Simulation summary

r2SCAN gives Sr2AsI (R-3m) a magnetic moment of 0.00 μB/atom.
r2SCAN gives NiNb3N4 (Immm, no. 71) a density of 7.34 g/cm³, a cohesive energy of 6.40 eV/atom and a states at Fermi level of 0.192 per eV per atom.
r2SCAN predicts that MnRu3Si4 (R3, no. 146) has a bulk modulus of 207 GPa.
r2SCAN+rVV10 predicts that Ru2VO7 (P4_2/mmc, no. 131) has a volume of 11.8 Å³/atom.